First-principles data

At the BEEF-vdW level, the (100) surface of Cs3Ag2Cl3Br2 (space group I4/mmm) (7.7 Å film) shows a CBM depth below vacuum of 2.98 eV.
At the DFT-PBEsol level, Cd4P7Te (space group P1) (middle pair) shows a pair interaction energy (negative = attractive) of -0.592 eV.
According to HSE03, Sb replacing Sn in Mg6Ag5Sn intermetallic (space group Immm) (1 of 4 replaced) has a DOS near E_F (about ±0.4 eV) of 0.252 states/eV per atom.
At the r2SCAN+SOC level, a (100)-oriented surface of Y2Pt2In intermetallic (space group P4/mbm) (film 11.5 angstroms in thickness) (remark: doubtful) shows a DOS near E_F (about ±0.2 eV) of 0.552 states/eV per atom.
According to PET-OMAD-S (machine-learned potential), GaAlInAs2Sb (space group P1) has a volume of 26.4 Å^3/atom.
At the DFT-PBEsol level, Zn substituting for In (site 2 of 2) in Gd3InO6 (space group R-3) (1 in 4) shows a length of lattice vector a of 9.558 Å, a lattice constant c of 11.13 Å, a mean distance between the dopant and its 6 nearest neighbours of 2.192 Å and a change in average atomic volume of -0.989 %.
At the DFT-r2SCAN level, Sn replacing Ge (10-fold site) in lanthanum germanide (LaGe5) (space group Immm) (1 of 20 replaced) shows a DOS near E_F (about ±0.4 eV) of 0.392 states/eV per atom.
At the HSE12 level, Rh6SnPb (space group Cmmm) shows a DOS near E_F (about ±0.4 eV) of 0.648 states/eV per atom.
At the r2SCAN+D3(BJ)-ATM+SOC level, a (110)-oriented surface of zirconium titanium vanadium carbide (ZrTi3V2C6) (space group C2/m) (film 8.7 angstroms in thickness) shows an electron work function of 3.88 eV.
According to optB86b-vdW, LiYW2O8 (space group P2/c) has a computed widest band gap in the vicinity of the Fermi level of 3.568 eV and a computed energy of the lowest unoccupied state relative to the highest occupied state of 3.568 eV.
According to BLYP, silver bismuth fluoride (AgBiF4) (space group I41md) has an electron band mass of 2.18 m0.
According to DFT-HSE06, a neutral Al interstitial in SrAl2As2 (space group R-3m) (35-atom cell, from the pure elements) (remark: doubtful: it includes the strain energy of another functional's geometry) has an E_f of 2.49 eV.
According to DFT-PBEsol, a (110)-oriented surface of Ti5RhCo4 intermetallic (space group P4/mmm) (film 8.3 angstroms in thickness) has a spin polarization near E_F of 2.61 %.
According to DFT-PBEsol, a (110)-oriented surface of indium tin selenide (In2SnSe) (space group I-42d) (film 9.0 angstroms in thickness) has an ionisation energy of 4.57 eV.
At the HISS level, SnGe7Se3Te5 (space group Pm) shows a computed widest band gap in the vicinity of the Fermi level of 0.493 eV and a computed energy of the lowest unoccupied state relative to the highest occupied state of 0.493 eV.
According to r2SCAN+D3(BJ)-ATM, a sheet of InGaSeTe (space group P3m1) (2 layers) has a computed minimum direct band gap of 0.597 eV.